First-principles data

| formula | case | functional | remark | result |
|---|---|---|---|---|
| amorphous Si2N2O | reaction Si-N + HBr → Si-Br + H-N of one molecule with one Si-N bond, at one 1.87 Å bond picked for a low product, with the attacked Si bonded to 1 O and 3 N, and the leaving N to 3 Si at angles of 89° and 153° to the bond | PBE0-D3(BJ) on r²SCAN+rVV10 geometries | barely checked against measurements; a learned potential made the glass; probably about 0.2 eV too low, to judge by coupled cluster on molecules | TS energy (relative to the isolated molecule and bare glass) 1.57 eV; activation energy E_a from the lowest-energy pre-reaction state at the bond 1.33 eV |
| subsurface interstitial H under the Al-terminated RuAl(100) surface | 1.4 H atoms/nm², most stable site up to 2.15 Å deep | rev-vdW-DF2 | has an imaginary mode, so a lower structure may lie near | signed vertical distance of H above the clean slab's top atoms -2.69 Å; closest hydrogen–ruthenium contact distance 1.67 Å; Bader effective charge of H -0.45 e |
| the aqueous cleavage of the Si-O bond of Si(OH)3-OH by NH3 | 3 further explicit waters, etchant at 1 mol/L, associative path | PBE0-D3(BJ)/SMD//B3LYP-D4 | this method missed its lab check; the change with temperature is unreliable | log10(k_Eyring/s⁻¹) per bond at 80 °C with 1 mol/L etchant -4.3 |
| SrTiO₃ (perovskite) | +3% biaxially strained (110) film, Cc structure | r²SCAN+rVV10 | not checked against measurements | strain energy relative to the unstrained cell 97.5 meV per formula unit; average in-plane stress (tensile positive) 8.2 GPa |
| clean a-InGaZnO₄ slab | Si atom (in Cl5Si2; bonded to 2 Cl and Si, and to O of the surface) of reacted Si2Cl6 (split into Cl5Si2 (on O and Zn) and Cl (on Ga)), adsorbate coverage of 0.86 per nm² | r²SCAN+rVV10 | one small patch, and a learned potential made the glass; other products may be lower | smallest bond length d(Si–Cl) 2.03 Å; distance from Si to its farthest bonded Cl neighbor 2.06 Å; bond distance R(Si–Si) 2.37 Å; r(Si_ads–O_surf) 1.58 Å; vertical distance above the highest heavy atom of the adsorbate-free surface 0.9 Å |
| non-crystalline GeS₂ | reaction Ge-S + H2O → Ge-OH + H-S of one molecule with one Ge-S bond, one representative site, d(Ge–S) = 2.23 Å, ∠Ge–S–Ge = 109°, attacked Ge bound to 4 S, leaving S to 2 Ge | rev-vdW-DF2 on r²SCAN+rVV10 geometries | the same calculation in r2SCAN+rVV10 missed its lab check on reaction energies; a learned potential made the glass | energy of the product minus that of the free molecule plus the empty glass 0.41 eV |
| diamond cubic silicon | Asᵢ diffusion, path: the lowest for long-range travel, charge -1 | HSE06 hybrid DFT | the same calculation in r2SCAN missed its lab check | ΔP_min, lowest principal value of the transition-state elastic dipole tensor less the orientational average of the ground-state one (P > 0 for expansion) -7.0 eV; middle principal value of the elastic dipole difference between the transition state and the orientational average of the ground state, positive for expansion -3.6 eV; ΔP_max, largest principal elastic dipole of the transition state after subtracting the orientation-averaged ground-state dipole (positive for dilatation of the crystal) 12.4 eV |
| polar orthorhombic (Pca21) Hf0.5Zr0.5O2 with Ge on 6.25% of the cation sites | clamped to the polar phase's (111) plane at -1% biaxial strain, in its own lowest orientation, one quasi-random Hf15Zr15Ge2O64 cell | DFT (PBEsol) | not checked against measurements | energy difference from the polar Pca2_1 film, E − E_film(Pca2_1) 0.0 meV per formula unit |